Simulation summary

With r²SCAN+SOC, we obtain for the (10-10) facet of Ba<sub>2</sub>Cu<sub>6</sub>P<sub>3</sub> (space group P-62m) (6.7 Å thin film) (remark: doubtful: it includes the strain energy of another functional's geometry) an E<sub>surf</sub> of 0.64 J m-2.
Calculations on the (001) facet of Sc<sub>2</sub>RhGeSi (space group C2/m) (8.4 Å thin film) with HSE06 (remark: doubtful: it includes the strain energy of another functional's geometry) yield an E<sub>surf</sub> of 1.34 J m-2.